formula	space group	system	method	conduction-band effective mass [m₀]
InAl<sub>5</sub>P<sub>6</sub>	C222	(001) in-plane biaxial strain of -2.25%, no out-of-plane cell relaxation	r²SCAN	0.34
tungsten disulfide	P-6m2	under an applied pressure of 3 GPa	HSE06+D3	0.52
Cu2HgSiS3Se	Cm	-	TM	0.16
PtSeBr	C2/m	-	GGA-PBEsol	0.45